Calculated properties

Task: estimate the r2SCAN result for cleavage on the (001) plane of TiO2 (space group P42/mnm) (rutile-type structure) (remark: this method missed its lab check; may depend on the slab's thickness; leaves out plastic flow and lattice trapping).
Answer: minimum Griffith mode-I fracture toughness over crack-front directions 1.07 MPa m^0.5 and mode I critical stress intensity factor from the Griffith criterion, maximized over crack-front directions 1.11 MPa m^0.5